According to r²SCAN, NdCrOS2 (C2/m) has a formation energy of -2.2 eV/atom.
According to r2SCAN+U, BaLa3Mn4O12 (#229) has a formation energy of -2.9 eV/atom.
According to r²SCAN, Ca2RuF8 (C2/m) has a formation energy of -3.2 eV/atom.
According to r²SCAN, La3Co3Sn (#176) has a formation energy of -0.2 eV/atom.
According to r²SCAN, Tl2HfW3O12 (#166) has a formation energy of -2.4 eV/atom.
At the r2SCAN+rVV10 level, C15H11BrO2S (P-1) shows a formation energy of -0.1 eV/atom.
At the r²SCAN level, Ag2TaV2S6 (#2) shows a formation energy of -0.9 eV/atom.
According to r²SCAN, CaPt3Cu2 (#191) has a formation energy of -0.6 eV/atom.
According to r²SCAN, Gd3YO6 (#36) has a formation energy of -3.7 eV/atom.
According to r²SCAN, La3Mg2In4 (#12) has a formation energy of -0.6 eV/atom.
At the r2SCAN+rVV10 level, Cs2MgPu2Se6 (C2/m) shows a formation energy of -1.6 eV/atom.
According to r²SCAN, La2Ce3YN6 (#12) has a formation energy of -1.7 eV/atom.
According to r²SCAN, Sc2ZrAl (#119) has a formation energy of -0.2 eV/atom.
At the r²SCAN level, Fe6RhIr5 (#65) shows a formation energy of -0.2 eV/atom.
According to r²SCAN, Y2Ni6SiB (#166) has a formation energy of -0.5 eV/atom.
At the r2SCAN+U level, CaCuP2O7 (#2) shows a formation energy of -2.5 eV/atom.